Calculated properties

Formula	System	Theory	Remark	Result
amorphous Ta2O5 with 4.7 OH per nm², carrying the product of O-H* + Ru(dmbd)(CO)3 → O-Ru(CO)3(dmbd·H)*	reaction Ru(CO)3(dmbd·H)* + H2 → RuH(CO)3(dmbd·H)* + H* (with that H on an atom that held the fragment), 1.27 nm² cell	ωB97M-V//r2SCAN+rVV10	not checked against measurements; a product has no bond to the surface, and might desorb; one patch of a glass that a learned potential made; other bonds change too; the precursor's own reaction is doubtful; the slab has a lower form	ΔE$_{rxn}$ (separated reactants → adsorbed products) -0.19 eV
amorphous In-Zn oxide (In:Zn = 1:1)	O atom (neighbours Zn at 1.93 Å (which has 4 O), Zn at 1.97 Å (3 O), In at 2.18 Å (5 O), In at 2.34 Å (5 O); 2.77 Å from the defect) at an O vacancy (charge 0; the missing O was bonded to 2 In and 1 Zn; nearest metals Zn at 1.7 Å, In at 1.7 Å, In at 2.1 Å, In at 3.2 Å and In at 3.4 Å)	HSE06 ΔSCF on r2SCAN geometries	not checked against measurements; a learned potential made the glass	O 1s BE shift vs. mean O BE of the defect-free film 0.20 eV